[r2SCAN] KWP2O8 [#12]: highest magnetic moment on any atom = 0.44 Bohr magnetons, magnetisation μ0M = 0.07 T, lowest energy among non-FM spin configurations, referenced to FM = 0.0 meV per magnetic atom
[r2SCAN+U+rVV10] CoRb2Cl6 [#225] (remark: the magnetic order is undecided): highest magnetic moment on any atom = 0.13 Bohr magnetons, magnetisation μ0M = 0.05 T, abs((N_↑ − N_↓)/(N_↑ + N_↓)) at EF = 68 %, lowest energy among non-FM spin configurations, referenced to FM = 2 meV per magnetic atom
[r2SCAN+U] Ti2VO5 [C2/c]: highest magnetic moment on any atom = 2.02 Bohr magnetons, magnetisation μ0M = 0.00 T, lowest energy among non-FM spin configurations, referenced to FM = -4 meV per magnetic atom
[r2SCAN] Al4FeW [#22]: highest magnetic moment on any atom = 2.36 Bohr magnetons, magnetisation μ0M = 0.27 T, abs((N_↑ − N_↓)/(N_↑ + N_↓)) at EF = 94 %, lowest energy among non-FM spin configurations, referenced to FM = 130.9 meV per magnetic atom
[r2SCAN] Mn6O7 [#2]: highest magnetic moment on any atom = 4.05 Bohr magnetons, magnetisation μ0M = 0.00 T, lowest energy among non-FM spin configurations, referenced to FM = -69 meV per magnetic atom
[r2SCAN] Tc4Cu3O12 [#204]: highest magnetic moment on any atom = 1.38 Bohr magnetons, magnetisation μ0M = 0.07 T, abs((N_↑ − N_↓)/(N_↑ + N_↓)) at EF = 35 %
[r2SCAN] CuPt2Mn [#123]: highest magnetic moment on any atom = 4.03 Bohr magnetons, magnetisation μ0M = 0.00 T, abs((N_↑ − N_↓)/(N_↑ + N_↓)) at EF = 0.0 %, lowest energy among non-FM spin configurations, referenced to FM = -32 meV per magnetic atom
[r2SCAN] NiLiO2 [#14]: highest magnetic moment on any atom = 0.86 Bohr magnetons, magnetisation μ0M = 0.00 T, lowest energy among non-FM spin configurations, referenced to FM = 0.0 meV per magnetic atom